First-principles data

## H-covered 3C-SiC(001)-2×1, neutral Al atom on Si's site, 1.52 nm² cell
r2SCAN+rVV10 results
remark: a carrier lies partly on the slab's underside
mean length of the Al atom's bonds to the host (in the top atomic layer): 2.23 Å
mean length of the Al atom's bonds to the host (in the third atomic layer (between the dimer rows)): 1.98 Å
mean length of the Al atom's bonds to the host (in the third atomic layer (under a dimer row)): 2.45 Å
mean length of the Al atom's bonds to the host (in the ninth atomic layer): 2.19 Å
mean length of the Al atom's bonds to the host (in the top atomic layer, without that site's H): 2.40 Å